Calculated properties

Q: What does DFT-HSE06 give for gold-site palladium in CuAuZr [P$\bar{6}$m2] (6.25% Pd-doped)?
A: The DOS within ~0.4 eV of E$_{F}$ is 0.539 states/eV per atom.

Task: estimate the DFT-r2SCAN result for the Cu$_{4}$Ag$_{5}$ (10$\bar{1}$1) surface [P$\bar{3}$m1] (9.5 Å thick).
Answer: γ$_{surf}$ 1.1 J/m^2

Q: What does r2SCAN-L give for NbFePb$_{2}$O$_{6}$ [Amm2] (remark: not the ground state)?
A: The DOS within ~0.4 eV of E$_{F}$ is 0.209 states/eV per atom, the spin polarization P close to the Fermi level is -52.82 % and the max. atomic spin moment m$_{s}$ is 3.728 μB.
In experiments on PbFe0.5Nb0.5O3 (alloy, rhombohedral perovskite, R3), the ordered moment is 0.8 μB (polycrystal, for Fe, 77 K, neutron diffraction).

Task: estimate the r2SCAN+SOC result for Pt substituting for Pb in PbO2 [Pnma] (1 in 8) (remark: doubtful: it includes the strain energy of another functional's geometry).
Answer: substitution energy E$_{sub}$ 0.6 eV

Q: What does DFT-r2SCAN give for a (100) film of Rh2Ge (about 11 Å thick)?
A: The DOS within ~0.2 eV of E$_{F}$ is 0.808 states/eV per atom.

Q: What does WC give for Mg3Pt12Au [P4/mmm]?
A: The DOS within ~0.4 eV of E$_{F}$ is 0.814 states/eV per atom.

Q: What does r2SCAN+rVV10 give for TiPt$_{3}$TeSe$_{7}$ [Cm]?
A: The DOS within ~0.4 eV of E$_{F}$ is 0.178 states/eV per atom.

Q: What does PBEsol+SOC give for MoZrO$_{4}$ [I4$_{1}$/amd]?
A: The max. atomic spin moment m$_{s}$ is 1.727 μB and the largest magnitude of the atomic orbital moment μ$_{L}$ is 0.078 μB.